DFT results

When an In atom (bonded to 5 O; to 4 O without the defect; 2.72 Å from the defect) at an O vacancy holding one H (charge -1; as H on metal; the missing O was bonded to 4 In; nearest metals In at 1.9 Å, In at 2.0 Å, In at 2.5 Å, In at 2.7 Å and Ga at 3.6 Å) in amorphous InGaZnO4 of low density (5.53 g/cm³) is calculated with LAK on r²SCAN geometries (remark: such values missed their lab check, which had only other elements; a learned potential made the glass; metals trap two of the electrons, and in HSE06 such forms are almost never as stable as charge +1; includes a lasting rearrangement of the glass; the sign means little, as η is near 1), the ¹¹⁵In quadrupolar coupling constant C_Q is 171 MHz.